Simulation summary

HISS+SOC run on Sn6SiC (space group P3m1) finished: density of states N(E) averaged over approximately E_F ± 0.2 eV = 0.118 states/eV per atom
LDA run on CaIrSn (space group P4/nmm), +3% biaxial strain in the (001) plane, other dimensions held finished: density of states N(E) averaged over approximately E_F ± 0.2 eV = 0.567 states/eV per atom
PBEsol run on MoGeO2 (space group R-3m), -3% uniaxial strain along [11-20] finished: density of states N(E) averaged over approximately E_F ± 0.2 eV = 0.336 states/eV per atom, mean Fermi velocity ⟨v_F⟩ = 6.101 10⁵ m/s, applied uniaxial stress (σ > 0 for tension) = -7.684 GPa
HSE06 run on Al4InN3As2 (space group R3m), with the lattice vectors of InGa4N3As2 finished: density of states N(E) averaged over approximately E_F ± 0.2 eV = 0.075 states/eV per atom
HSE06 run on Al3Ag2 (space group I4/mmm), with the lattice vectors of Ru2Al3 finished: density of states N(E) averaged over approximately E_F ± 0.2 eV = 0.351 states/eV per atom
vdW-DF-cx run on ReSeTe (space group P3m1) finished: density of states N(E) averaged over approximately E_F ± 0.2 eV = 0.783 states/eV per atom, mean Fermi velocity ⟨v_F⟩ = 3.455 10⁵ m/s
HSE06 run on Ag4Si (space group I-42m) finished: density of states N(E) averaged over approximately E_F ± 0.2 eV = 0.098 states/eV per atom, VRH shear modulus G = 31.47 GPa, Young's modulus (Voigt–Reuss–Hill average) = 83.56 GPa, elastic tensor component C11 = 98.24 GPa, elastic tensor component C12 = 65.04 GPa, elastic tensor component C13 = 67.39 GPa
HSE06 run on AlGa3N3As (space group Cm) finished: density of states N(E) averaged over approximately E_F ± 0.2 eV = 0.014 states/eV per atom
LDA run on InMgCa (space group P4/nmm) finished: density of states N(E) averaged over approximately E_F ± 0.2 eV = 0.431 states/eV per atom
revTPSS run on ordered LaAuSb0.5P0.5 (space group P3m1) finished: density of states N(E) averaged over approximately E_F ± 0.2 eV = 0.429 states/eV per atom
LDA run on Sn3S4Te2 (space group P3m1) finished: density of states N(E) averaged over approximately E_F ± 0.2 eV = 0.341 states/eV per atom
r2SCAN run on La3Ca (space group P-6m2) finished: density of states N(E) averaged over approximately E_F ± 0.2 eV = 1.730 states/eV per atom, polarization-averaged intraband plasma energy = 2.799 eV, basal-plane Drude plasma energy ħω_p = 3.074 eV, ħω_p,c = 2.146 eV, ρ_0λ averaged over transport directions = 16.84 10⁻¹⁶ Ω m², (ρλ)_ab = 14.58 10⁻¹⁶ Ω m²
TM run on AgYAs (space group P6_3/mmc), with the lattice vectors of YPdAs finished: density of states N(E) averaged over approximately E_F ± 0.2 eV = 0.544 states/eV per atom
r2SCAN run on La2Ge2Se (space group R-3m), +0.75% [0001]/[11-20] shear strain finished: density of states N(E) averaged over approximately E_F ± 0.2 eV = 0.350 states/eV per atom, elastic strain energy = 0.202 meV/atom, τ_shear = 0.332 GPa
r2SCAN run on AgLaSrGe (space group F-43m) (remark: doubtful) finished: density of states N(E) averaged over approximately E_F ± 0.2 eV = 0.344 states/eV per atom, mean Fermi velocity ⟨v_F⟩ = 3.535 10⁵ m/s, polarization-averaged intraband plasma energy = 2.171 eV, ρ_0λ averaged over transport directions = 67.74 10⁻¹⁶ Ω m²
r2SCAN run on C15 Cr2Zr finished: density of states N(E) averaged over approximately E_F ± 0.2 eV = 0.603 states/eV per atom